DFT results

Re4 cluster adsorbed on monolayer MoS2, most stable configuration found, no reaction with the surface by r2SCAN+rVV10 (remark: this method missed its lab check; rests on an intact structure that is metastable against reacting with the surface) → E_form per atom (vs. bulk metal) 3.57 eV, average binding energy per atom of the supported cluster, free-atom reference (positive = bound) 4.39 eV